Simulation summary

When AlInSi2O6 [P312] is calculated with r2SCAN+D3(BJ), the CBM effective mass is 0.57 m_e.

We ran SG4 on CsBaBi [P4/nmm] (pressure: 3 GPa) and found that its elastic stiffness constant C44 is -0.59 GPa.

We ran DFT-PBEsol on Y2HfCu6 [P6/mmm] and found that its mean atomic volume is 16 Å³/atom.

We ran r2SCAN+rVV10 on ZrMoSe2Te2 [P2/m] and found that its density of electronic states g(E) within roughly 0.2 eV on either side of the Fermi level is 0.535 states/eV per atom, its spin polarization P close to the Fermi level is 35.17 %, its isotropic shear modulus μ (Hill approximation) is 13.23 GPa, its isotropic Young's modulus in the Voigt–Reuss–Hill (VRH) scheme is 28.22 GPa, its highest spin moment of any atom is 1.278 Bohr magnetons and its VRH Poisson's ratio is 0.067.

We ran DFT (r2SCAN) on In5GaN3As3 [Cm] and found that its formation energy from the elements is -0.1 eV/atom.

When Ti2Au2AlTl [P-4m2] is calculated with WC (remark: doubtful), the CBM effective mass is 0.58 m_e.

We ran hybrid DFT (HSE06) on Cs2TeO2F4 [I4/mmm] (at 4 GPa) (remark: doubtful: two programs disagree under PBEsol) and found that its lattice parameter a is 5.972 Å, its average distance from each atom to its closest neighbor is 2.133 Å, its shortest F–neighbor distance in the first coordination shell is 1.934 Å, its maximum first-shell bond length around fluorine is 1.934 Å and its ΔV/V_0 is -15.73 %.

We ran r2SCAN+D3(BJ) on C30H12O4 [P-1] (remark: doubtful) and found that its harmonic mean of the directional hole effective masses is 2.042 m_e.